DFT results

- 4H-SiC in P63mc, Be on C's site, on the quasi-cubic site of C, net spin 2 μB at charge 0 and 1 μB at charge -1: r²SCAN + one-dimensional multiphonon theory with HSE06 coupling (remark: the same atoms are lower as another defect; the spin is unsure; from an extrapolated curve; other routes probably dominate; such values missed their lab check badly, and real capture can be far faster) direct multiphonon capture cross-section at 300 K (electron capture at charge 0) 1.4e-19 cm², direct multiphonon capture cross-section at 300 K (hole capture at charge -1) 2.2e-17 cm²
- diamond cubic Si in Fd-3m, B–Ni complex (B_Si–Ni_i), spin state with total moment 1 μB for defect charge 0 and 0 μB for defect charge -1: DD-r²SCAN + one-dimensional multiphonon theory with HSE06 coupling (remark: from an extrapolated curve; other routes probably dominate; such values missed their lab check badly, and real capture can be far faster) direct multiphonon capture cross-section at 300 K (hole capture at charge -1) 4e-15 cm²
- beta-Ga2O3 in C2/m, As dopant on an O site (As_O), 3-coordinate O site, mean O–Ga bond length 1.91 Å, spin-only moments 0 μB (charge +3) and 1 μB (charge +2), charge +3 in a higher-lying local minimum: HSE06 + one-dimensional multiphonon theory (remark: it has rearranged away from the named sites; one charge is never the lowest (negative U); from an extrapolated curve; near or past the s-wave limit, so it only shows fast capture; such values missed their lab check badly, and real capture can be far faster) direct multiphonon capture cross-section at 300 K (electron capture at charge +3) 1.6e-13 cm², direct multiphonon capture cross-section at 150 K (electron capture at charge +3) 3.4e-13 cm², direct multiphonon capture cross-section at 450 K (electron capture at charge +3) 9.7e-14 cm², direct multiphonon capture coefficient at 300 K (electron capture at charge +3) 3.6e-06 cm³/s, activation energy of the capture cross-section near 300 K (electron capture at charge +3) -0.03 eV
- wurtzite AlN in P63mc, interstitial C, net spin 1 μB at charge +1 and 2 μB at charge 0: DD-r²SCAN + one-dimensional multiphonon theory with HSE06 coupling (remark: the spin is unsure; from an extrapolated curve; depends on where the coupling is taken; such values missed their lab check badly, and real capture can be far faster) direct multiphonon capture cross-section at 300 K (hole capture at charge 0) 2.2e-23 cm²
- ZnGaInO4 in P2/m, N dopant on an O site (N_O), ordered cation arrangement, at the O site with 2 Ga and 2 Zn nearest neighbours, mean distance 1.99 Å, net magnetization 2 μB in charge state +1 and 1 μB in charge state 0, metastable structure in charge state 0: HSE06 + one-dimensional multiphonon theory (remark: one charge is never the lowest (negative U); other routes probably dominate; depends on where the coupling is taken; such values missed their lab check badly, and real capture can be far faster) direct multiphonon capture cross-section at 300 K (electron capture at charge +1) 3.8e-22 cm², direct multiphonon capture cross-section at 150 K (electron capture at charge +1) 4.2e-23 cm², direct multiphonon capture cross-section at 450 K (electron capture at charge +1) 2.9e-21 cm², direct multiphonon capture coefficient at 300 K (electron capture at charge +1) 8.8e-15 cm³/s, activation energy of the capture cross-section near 300 K (electron capture at charge +1) 0.12 eV
- β-Si3N4, Sb dopant on a N site (Sb_N), 3-coordinate N site, mean N–Si bond length 1.74 Å, spin-only moments 0 μB (charge +2) and 1 μB (charge +1), charge +2 in a higher-lying local minimum: HISS + one-dimensional multiphonon theory with HSE06 coupling (remark: it has rearranged away from the named sites; one charge is never the lowest (negative U); depends on where the coupling is taken; such values missed their lab check badly, and real capture can be far faster) direct multiphonon capture cross-section at 300 K (hole capture at charge +1) 7.8e-21 cm²
- monoclinic HfO2, native Hf interstitial (Hf_i), spin state with total moment 0 μB for defect charge +4 and 1 μB for defect charge +3: r²SCAN + one-dimensional multiphonon theory with HSE06 coupling (remark: from an extrapolated curve; other routes probably dominate; such values missed their lab check badly, and real capture can be far faster) direct multiphonon capture cross-section at 300 K (electron capture at charge +4) 6.6e-19 cm²
- wurtzite GaN in P63mc, B–vacancy complex (B_Ga–V_Ga), spin state with total moment 1 μB for defect charge -2 and 0 μB for defect charge -3: HSE06 + one-dimensional multiphonon theory (remark: the carrier changes its orbital on the way; other routes probably dominate; such values missed their lab check badly, and real capture can be far faster) direct multiphonon capture cross-section at 300 K (electron capture at charge -2) 1e-23 cm², direct multiphonon capture cross-section at 150 K (electron capture at charge -2) 1.5e-24 cm², direct multiphonon capture cross-section at 450 K (electron capture at charge -2) 2.4e-23 cm², direct multiphonon capture coefficient at 300 K (electron capture at charge -2) 2.7e-16 cm³/s, activation energy of the capture cross-section near 300 K (electron capture at charge -2) 0.06 eV
- alpha-quartz SiO2 in P3221, As–H complex (As_Si–H_i), total magnetic moment 1 μB for q = -1 and 0 μB for q = -2, metastable configuration at q = -1: HSE06 + one-dimensional multiphonon theory (remark: one charge is never the lowest (negative U); the pair isn't bound at some charges; the repulsion is overstated; depends on where the coupling is taken; such values missed their lab check badly, and real capture can be far faster) direct multiphonon capture cross-section at 300 K (electron capture at charge -1) 2.8e-22 cm², direct multiphonon capture cross-section at 150 K (electron capture at charge -1) 1.2e-23 cm², direct multiphonon capture cross-section at 450 K (electron capture at charge -1) 1.2e-21 cm², direct multiphonon capture coefficient at 300 K (electron capture at charge -1) 4.7e-15 cm³/s, activation energy of the capture cross-section near 300 K (electron capture at charge -1) 0.10 eV
- alpha-Al2O3 in R-3c, interstitial C (C_i), total magnetic moment 0 μB for q = +2 and 1 μB for q = +1, metastable configuration at q = +2: r²SCAN + one-dimensional multiphonon theory with HSE06 coupling (remark: the same atoms are lower as another defect; one charge is never the lowest (negative U); from an extrapolated curve; near or past the s-wave limit, so it only shows fast capture; such values missed their lab check badly, and real capture can be far faster) direct multiphonon capture cross-section at 300 K (electron capture at charge +2) 1.9e-13 cm²
- cubic In2O3, Cu dopant on an In site (Cu_In), 6-coordinate In site, mean In–O bond length 2.18 Å, spin-only moments 2 μB (charge 0) and 1 μB (charge -1), charge -1 in a higher-lying local minimum: DD-r²SCAN + one-dimensional multiphonon theory with HSE06 coupling (remark: the host also self-traps holes; from an extrapolated curve; other routes probably dominate; such values missed their lab check badly, and real capture can be far faster) direct multiphonon capture cross-section at 300 K (hole capture at charge -1) 3e-19 cm²